First-principles data

NiTa$_2$Se$_6$, Bi replacing Se (site 2 of 3) in a sheet, substituted fraction x = 1/18
functional: HISS
density of electronic states g(E) within roughly 0.4 eV on either side of the Fermi level: 0.115 states/eV per atom

Pt$_6$PdAl (P4/mmm), neutral Pt-on-Al antisite, 32-atom supercell
functional: AM05
density of electronic states g(E) within roughly 0.4 eV on either side of the Fermi level: 1.067 states/eV per atom

Sr$_6$IrRh (Amm2), neutral Sr vacancy defect (site 4 of 4), 24-atom supercell
functional: r2SCAN+D3(BJ)
density of electronic states g(E) within roughly 0.4 eV on either side of the Fermi level: 0.558 states/eV per atom

ZrAgZn$_2$ (P4/mmm)
functional: r2SCAN+D3(BJ)-ATM
density of electronic states g(E) within roughly 0.4 eV on either side of the Fermi level: 0.513 states/eV per atom

titanium monosulfide (P6$_3$/mmc)
functional: HSEsol
density of electronic states g(E) within roughly 0.4 eV on either side of the Fermi level: 0.354 states/eV per atom

FeNi3B2 (C2), Zn substituting for Ni (next to 4 B, 4 Fe and 7 Ni), 16.7% Zn
functional: DFT (r2SCAN)
density of electronic states g(E) within roughly 0.4 eV on either side of the Fermi level: 0.475 states/eV per atom
spin polarisation in the vicinity of the Fermi level: -27.54 %
net magnetic moment of the simulation cell (spin only): 4.968 μB
maximum local spin moment: 2.521 μB

Ta3NbAu8 (Immm)
functional: DFT (r2SCAN)
density of electronic states g(E) within roughly 0.4 eV on either side of the Fermi level: 0.324 states/eV per atom
Hill shear modulus: 67.66 GPa
VRH-averaged elastic modulus E: 182.9 GPa
energy of mixing ΔE$_{mix}$ (reference states: NbAu$_2$ and TaAu$_2$, both in space group P6/mmm): -1.263 meV atom⁻¹
ν (Hill average): 0.352
longitudinal acoustic velocity (polycrystalline average): 4.069 km s⁻¹

Y6Ge2SbSe3 (P-1), I substituting for Se (site 2 of 2), 1 in 12
functional: DFT (PBEsol)
density of electronic states g(E) within roughly 0.4 eV on either side of the Fermi level: 0.253 states/eV per atom

ZrNbV4Ir2 (Pm)
functional: MS1
density of electronic states g(E) within roughly 0.4 eV on either side of the Fermi level: 0.748 states/eV per atom

Ca$_2$Pt$_2$Pd$_2$P$_3$ (I-4m2)
functional: HISS
density of electronic states g(E) within roughly 0.4 eV on either side of the Fermi level: 0.235 states/eV per atom

SrCa$_2$Zn$_2$ (C2/m), La replacing Sr, substituted fraction x = 1/5
functional: DFT (PBEsol)
density of electronic states g(E) within roughly 0.4 eV on either side of the Fermi level: 0.891 states/eV per atom

Ta$_2$NbCN$_2$ (P3m1), B replacing N (next to 6 Ta), substituted fraction x = 1/8
functional: DFT (r2SCAN)
density of electronic states g(E) within roughly 0.4 eV on either side of the Fermi level: 0.496 states/eV per atom

manganese(II) nitride (P4/mmm), Ti replacing Mn (5-fold site), substituted fraction x = 1/24
functional: DFT (PBEsol)
density of electronic states g(E) within roughly 0.4 eV on either side of the Fermi level: 0.634 states/eV per atom
spin polarisation in the vicinity of the Fermi level: 0.31 %
net magnetic moment of the simulation cell (spin only): 2.163 μB
maximum local spin moment: 2.519 μB

RhPt$_2$Zn (Cmmm), neutral Zn-on-Pt antisite, 32-atom supercell
functional: WC
density of electronic states g(E) within roughly 0.4 eV on either side of the Fermi level: 0.750 states/eV per atom

UCoGa$_5$ (P4/mmm), neutral Ga vacancy defect (12-fold site), 28-atom supercell
functional: DFT (PBEsol)
density of electronic states g(E) within roughly 0.4 eV on either side of the Fermi level: 0.993 states/eV per atom
spin polarisation in the vicinity of the Fermi level: 23.95 %
net magnetic moment of the simulation cell (spin only): 2.845 μB
maximum local spin moment: 0.717 μB

Pd$_5$HgP (P4/mmm), neutral Pd vacancy defect (12-fold site), 28-atom supercell
functional: r2SCAN+SOC
density of electronic states g(E) within roughly 0.4 eV on either side of the Fermi level: 0.382 states/eV per atom